Calculated properties

r2SCAN+rVV10 predicts that the reaction Hf(NMe2)4 → C8H23HfN4* + H* (by C-H scission; Hf(NMe2)4 = tetrakis(dimethylamido)hafnium) at a full inhibitor layer of C6H6 (bound by C6H6 → C6H5* + ½ H2; 2.7 per nm²) on clean W(110) (1.48 nm² cell) has a TS bond length of the reacting C–H pair of 2.36 Å, a TS bond length of the reacting H–W pair of 1.79 Å and a TS bond length of the reacting C–W pair of 3.94 Å.

r2SCAN+rVV10 gives the reaction Hf(NMe2)4 → C8H23HfN4* + H* (by C-H scission; Hf(NMe2)4 = tetrakis(dimethylamido)hafnium) at a full inhibitor layer of butanethiol (bound by BuSH → C4H9S* + ½ H2; 5.7 per nm²), less one molecule per cell, on clean Ru(0001) (1.57 nm² cell) (remark: an unconfirmed saddle) a TS bond length of the reacting C–H pair of 2.02 Å, a TS bond length of the reacting H–Ru pair of 1.73 Å and a TS bond length of the reacting C–Ru pair of 3.58 Å.

r2SCAN+rVV10 gives the reaction Ru(tmm)(CO)3 → C7H5O3Ru* + H* (by C-H scission; Ru(tmm)(CO)3 = tricarbonyl(trimethylenemethane)ruthenium) at a full inhibitor layer of (dimethylamino)trimethylsilane (bound by SiMe3(NMe2) → SiC5H14N* + ½ H2; 2.0 per nm²) on clean Mo(110) (1.54 nm² cell) a TS bond length of the reacting C–H pair of 1.60 Å, a TS bond length of the reacting H–Mo pair of 1.79 Å and a TS bond length of the reacting C–Mo pair of 2.41 Å.

r2SCAN+rVV10 gives the reaction Hf(NMe2)4 → C8H23HfN4* + H* (by C-H scission; Hf(NMe2)4 = tetrakis(dimethylamido)hafnium) at a full inhibitor layer of benzenethiol (bound by PhSH → C6H5S* + ½ H2; 5.4 per nm²), less one molecule per cell, on clean Cu(111) (1.48 nm² cell) (remark: a surface atom is drawn up, over an unknown barrier; an unconfirmed saddle; the inhibitors move aside, over an unknown barrier) a TS bond length of the reacting C–H pair of 1.69 Å, a TS bond length of the reacting H–Cu pair of 1.49 Å and a TS bond length of the reacting C–Cu pair of 2.22 Å.